Task: estimate the r²SCAN+rVV10 result for the H-decorated V_O near the interface between amorphous SiO₂ and monolayer MoS₂ (1.8 Å into the amorphous SiO2 from interface 1) (remark: one site in one model; not checked against measurements).
Answer: binding energy (positive if bound) relative to interstitial H 5.1 Å into the amorphous SiO2 (Fermi level at mid-gap of monolayer MoS2) 1.34 eV